Computed values

Calculations on BaF2 (Fm-3m) (fluorite-type structure, in shear on (111) along [11-2], other stresses relaxed) with RPBE (remark: the same calculation in r2SCAN missed its lab check; in r2SCAN an instability sets in before the peak) yield a theoretical shear strength at the first true-stress peak of 4.83 GPa.
With GGA-PBEsol, we obtain for Pd2Al3 (P-3m1) (D513 structure, in shear on (11-20) along [0001], other stresses relaxed) (remark: the same calculation in r2SCAN missed its lab check; the indices depend on the axes' setting, which may be turned 180° about c from the usual one) a theoretical shear strength at the first true-stress peak of 8.73 GPa.
With r²SCAN, we obtain for InAs (F-43m) (in shear on (111) along [1-10], other stresses relaxed) (remark: this method missed its lab check) a theoretical shear strength at the first true-stress peak of 4.40 GPa and an ideal-strength-to-shear-modulus ratio of 0.194.
With r²SCAN, we obtain for FeAl (Pm-3m, No. 221) ((112)[-1-11] shear loading, all other σ_ij = 0) (remark: this method missed its lab check; a lower, probably false magnetic state was set aside; run without spin, though a magnetic state lies lower at the highest stress; in r2SCAN an instability sets in before the peak) a theoretical shear strength at the first true-stress peak of 15.9 GPa and an ideal-strength-to-shear-modulus ratio of 0.173.
Calculations on InSb (F-43m, No. 216) ((111)[1-10] shear loading, all other σ_ij = 0) with RPBE (remark: the same calculation in r2SCAN missed its lab check) yield a theoretical shear strength at the first true-stress peak of 2.86 GPa.
With GGA-PBEsol, we obtain for AlSb (F-43m, No. 216) ((111)[-1-12] shear loading, all other σ_ij = 0) (remark: the same calculation in r2SCAN missed its lab check) a theoretical shear strength at the first true-stress peak of 6.29 GPa.
With optB88-vdW, we obtain for P (Cmce, No. 64) (A17 type, a < c < b, (010)[101] shear with the other stress components relaxed) (remark: the same calculation in r2SCAN+rVV10 missed its lab check) a theoretical shear strength at the first true-stress peak of 0.57 GPa.
With RPBE, we obtain for a periodically ordered alloy containing 1 S_Ge per 16 Ge lattice sites in Ge (Fd-3m, No. 227) (cell formula Ge15S, SG F-43m, charge 0, shear plane (111), shear direction [11-2], other σ_ij = 0) (remark: not checked against measurements; earlier instabilities weren't tested) a theoretical shear strength at the first true-stress peak of 3.50 GPa, a shear strain (engineering) at peak stress of 26.5 % and a Δτ_ideal/τ_ideal(pure host) of -29.2 %.
Calculations on AlAs (F-43m, No. 216) ((111)[11-2] shear with a fixed superimposed hydrostatic pressure of 8 GPa, other stresses relaxed to their hydrostatic values, stress and strain in excess of the hydrostatic preload) with GGA-PBEsol (remark: not checked against measurements) yield a theoretical shear strength at the first true-stress peak of 3.29 GPa and a shear strain (engineering) at peak stress of 24.5 %.
With GGA-PBEsol, we obtain for PtAl2 (Fm-3m, No. 225) (C1 fluorite lattice, fully relaxed shear along [-1-12] on the (111) plane) (remark: the same calculation in r2SCAN missed its lab check; in r2SCAN an instability sets in before the peak) a theoretical shear strength at the first true-stress peak of 2.51 GPa.
Calculations on TaC (Fm-3m) (in shear on (111) along [11-2], other stresses relaxed) with RPBE (remark: the same calculation in r2SCAN missed its lab check; in r2SCAN an instability sets in before the peak) yield a theoretical shear strength at the first true-stress peak of 53.2 GPa.
With GGA-PBEsol, we obtain for ZrAl3 (I4/mmm, No. 139) (D0₂₃ structure, (001)[010] shear, all other stresses relaxed) (remark: the same calculation in r2SCAN missed its lab check) a theoretical shear strength at the first true-stress peak of 14.2 GPa.